Calculated properties

## CoNi2B in Pnma
r2SCAN results
shear modulus: 89 GPa
Young's modulus: 237 GPa

## Ge2TeSe in R3m
r2SCAN+rVV10 results
shear modulus: 27 GPa
Young's modulus: 65 GPa

## hexagonal Ti4AlC3 in P6_3/mmc
r2SCAN results
shear modulus: 150 GPa
Young's modulus: 353 GPa

## TaN in P-62m
r2SCAN results
shear modulus: 199.2 GPa
Young's modulus: 497 GPa
expt.: Young's modulus = 575.65 GPa (ε, 293 K)

## orthorhombic RbNbB2O6 in Pmn2_1
r2SCAN+rVV10 results
shear modulus: 29 GPa
Young's modulus: 73 GPa

## antiperovskite La3InN in Pm-3m
r2SCAN results
shear modulus: 45 GPa
Young's modulus: 112 GPa

## BiSbTe3 in P21/m
r2SCAN+rVV10 results
shear modulus: 19 GPa
Young's modulus: 46 GPa

## orthorhombic Sc4NiGe8 in Pmm2
PBEsol results
shear modulus: 60 GPa
Young's modulus: 149 GPa

## trigonal SrGaGeH in P3m1
r2SCAN+rVV10 results
shear modulus: 46 GPa
Young's modulus: 107 GPa

## monoclinic YNb2O6 in C2/m
r2SCAN+rVV10 results
shear modulus: 57 GPa
Young's modulus: 150 GPa

## orthorhombic La3Co2Sn7 in Cmmm
r2SCAN+rVV10 results
shear modulus: 42 GPa
Young's modulus: 106 GPa

## monoclinic Sc2Mo in C2/m
r2SCAN results
shear modulus: 34 GPa
Young's modulus: 88 GPa

## triclinic Fe9O10 in P-1
r2SCAN+U results
shear modulus: 65 GPa
Young's modulus: 172 GPa

## Zr3Sb in I-4
r2SCAN results
shear modulus: 52 GPa
Young's modulus: 135 GPa

## orthorhombic Fe6GaAl in Cmmm
r2SCAN results
shear modulus: 55 GPa
Young's modulus: 149 GPa

## rhombohedral Ba3(AsO4)2 in R-3m
r2SCAN+rVV10 results
shear modulus: 40 GPa
Young's modulus: 103 GPa

## trigonal Ra5Ta4O15 in P-3m1
r2SCAN results
shear modulus: 60 GPa
Young's modulus: 154 GPa

## trigonal Tl2Pt3SnS6 in P-3m1
r2SCAN results
shear modulus: 20 GPa
Young's modulus: 51 GPa

## orthorhombic BaTm2O4 in Cmcm
r2SCAN results
shear modulus: 65 GPa
Young's modulus: 168 GPa

## SmMnSi in P4/nmm
r2SCAN results
shear modulus: 59 GPa
Young's modulus: 143 GPa

## orthorhombic GaGeBr in Cmcm
r2SCAN results
shear modulus: 14 GPa
Young's modulus: 33 GPa

## orthorhombic TbNiGa4 in Cmcm
r2SCAN results
shear modulus: 54 GPa
Young's modulus: 136 GPa

## rhombohedral NiPd2Sn4 in R-3m
r2SCAN results
shear modulus: 38 GPa
Young's modulus: 102 GPa

## monoclinic BaSe2S in P2_1
r2SCAN results
shear modulus: 22 GPa
Young's modulus: 55 GPa